Compound, Space group, Functional, Interband ε2 at 0.5 eV, Interband ε2 at 0.75 eV, Interband ε2 at 1 eV, Interband ε2 at 1.25 eV, Interband ε2 at 1.5 eV, Interband ε2 at 2 eV
Mg4AuZn3, R-3m, DFT-r2SCAN, 79, 52, 76, 55, 26, 9.1
Sr4MgRh3O12, Im-3m, DFT-r2SCAN, 40, 20, 4.3, 6.5, 7.8, 6.2